Simulation summary

- addition of neutral C2H4O2 to [B(C2H3O2)(OH)2] yielding [B(C2H3O2)2(OH)(H2O)] in aqueous medium, ligand, in any protonation state: acetate: DLPNO-CCSD(T)/CBS//B3LYP-D4 plus ωB97M-V/SMD solvation with no outer waters (remark: not checked against measurements, and ωB97M-V/SMD's mean absolute error on binding constants is 9.3 log units) log K at 25 °C -7.7
- formation of [Hf(C6H8N3O2)(OH)3(H2O)] from [Hf(OH)4(H2O)2] and C6H9N3O2 in aqueous solution with release of 2 H2O, ligand, in any protonation state: L-histidinate: ωB97M-V/SMD//B3LYP-D4 with 12 explicit outer waters (remark: not checked against measurements, and ωB97M-V/SMD's mean absolute error on binding constants is 2.5 log units) log K at 25 °C 3.2, standard reaction Gibbs energy at 25 °C -18.1 kJ/mol
- formation of [Sb(C2H4NO2)2(OH)(H2O)] and H2O from [Sb(C2H4NO2)(OH)2(H2O)] and C2H5NO2 in aqueous solution, ligand, in any protonation state: glycinate: r2SCAN-D4/SMD//B3LYP-D4 with 12 explicit outer waters (remark: not checked against measurements, and ωB97M-V/SMD's mean absolute error on binding constants is 2.5 log units; a species may have a lower form) log K at 25 °C 2.4
- reaction [WO2(C2H3O2)(OH)2(H2O)]⁻ + C2H4O2 ⇌ [WO2(C2H3O2)2(OH)(H2O)]⁻ + H2O in aqueous solution, ligand, in any protonation state: acetate: ωB97M-V/SMD//B3LYP-D4 with no outer waters (remark: not checked against measurements, and ωB97M-V/SMD's mean absolute error on binding constants is 9.3 log units) log K at 25 °C -1.3, standard reaction Gibbs energy at 25 °C 7.4 kJ/mol
- formation of [Sn(HSO4)(SO4)(OH)(H2O)3] from [Sn(SO4)(OH)2(H2O)3], HSO4⁻ and H⁺ in aqueous solution with release of H2O, ligand, in any protonation state: sulfate: LC-ωPBE-D3(BJ)/SMD//B3LYP-D4 with no outer waters and a literature proton hydration energy (remark: not checked against measurements, and ωB97M-V/SMD's mean absolute error on binding constants is 9.3 log units) log K at 25 °C -1.5
- the aqueous equilibrium [Hf(OH)4(H2O)2] + C6H15NO3 ⇌ [Hf(C6H12NO3)(OH)(H2O)2] + 3 H2O, ligand, in any protonation state: triethanolamine: r2SCAN-D4/SMD//B3LYP-D4 with 12 explicit outer waters (remark: not checked against measurements, and ωB97M-V/SMD's mean absolute error on binding constants is 2.5 log units) log K at 25 °C 7.7
- ligand exchange [Hf(OH)6]²⁻ + C7H6O3 → [Hf(C7H4O3)(OH)4]²⁻ + 2 H2O in water, ligand, in any protonation state: salicylate: r2SCAN-D4/SMD//B3LYP-D4 with no outer waters (remark: not checked against measurements, and ωB97M-V/SMD's mean absolute error on binding constants is 9.3 log units) log K at 25 °C 15.0
- binding of C2H2O4 to [MoO2(C2O4)2]²⁻ in water to give [MoO2(C2HO4)2(C2O4)]²⁻, ligand, in any protonation state: oxalate: ωB97M-V/C-PCM//B3LYP-D4 with no outer waters (remark: not checked against measurements, and ωB97M-V/SMD's mean absolute error on binding constants is 9.3 log units) log K at 25 °C -3.5
- the aqueous equilibrium [Te(HPO4)(OH)5]⁻ + H3PO4 ⇌ [TeO(H2PO4)2(OH)3]⁻ + H2O, ligand, in any protonation state: phosphate: r2SCAN-D4/SMD//B3LYP-D4 with no outer waters (remark: not checked against measurements, and ωB97M-V/SMD's mean absolute error on binding constants is 9.3 log units) log K at 25 °C 2.2
- conversion of [Ge(OH)5]⁻ by C4H6O5 into [Ge(C4H4O5)(OH)3]⁻ plus 2 H2O in aqueous solution, ligand, in any protonation state: L-malate: ωB97M-V/C-PCM//B3LYP-D4 with no outer waters (remark: not checked against measurements, and ωB97M-V/SMD's mean absolute error on binding constants is 9.3 log units) log K at 25 °C 13.6
- formation of [Te(HO2)(OH)3] and H2O from [TeO(OH)2(H2O)] and H2O2 in aqueous solution, ligand, in any protonation state: peroxide: ωB97M-V/C-PCM//B3LYP-D4 with no outer waters (remark: not checked against measurements, and ωB97M-V/SMD's mean absolute error on binding constants is 9.3 log units) log K at 25 °C 0.2
- ligand exchange [Ge(OH)6]²⁻ + C2H5NO2 → [Ge(C2H3NO2)(OH)4]²⁻ + 2 H2O in water, ligand, in any protonation state: acetohydroxamate: r2SCAN-D4/SMD//B3LYP-D4 with 12 explicit outer waters (remark: not checked against measurements, and ωB97M-V/SMD's mean absolute error on binding constants is 2.5 log units) log K at 25 °C 6.3